## ScMnNi3Cu3 (No. 146)
PET-OMat-S (machine-learned potential) results
average volume per atom: 12.9 Å3/atom

## CaZnPH (No. 36)
DFT-PBEsol results
average volume per atom: 16.2 Å3/atom

## BaSr4Ca8 (No. 12)
DFT-PBEsol results
average volume per atom: 45.3 Å3/atom

## Au2ZnAgPd4In4 (Cm)
BEEF-vdW results
average volume per atom: 18.4 Å3/atom